an O vacancy holding one H in amorphous In-W oxide (In:W = 5:1), charge -1, with H bonded to In at 1.75 Å, In at 2.34 Å, and 2.35 Å from the nearest O / r2SCAN meta-GGA (remark: a learned potential made the glass; this method's wavenumbers just missed their lab check) / highest harmonic wavenumber of H 1641 1/cm / net charge on H by Bader partitioning -0.37 e
H interstitial in 3:1:2 (In:Mg:Zn) amorphous In-Mg-Zn oxide, q = -1, d(H–Zn) = 1.64 Å, d(H–In) = 1.86 Å, d_min(H···O) = 2.52 Å / r2SCAN meta-GGA (remark: a learned potential made the glass; this method's wavenumbers just missed their lab check) / highest harmonic wavenumber of H 1738 1/cm / net charge on H by Bader partitioning -0.42 e
interstitial hydrogen in amorphous indium antimony oxide (In:Sb = 5:1), q = -1, H–In = 1.85 and 1.88 Å, nearest O at 2.29 Å from H / r2SCAN meta-GGA (remark: a learned potential made the glass; this method's wavenumbers just missed their lab check) / highest harmonic wavenumber of H 1528 1/cm / net charge on H by Bader partitioning -0.43 e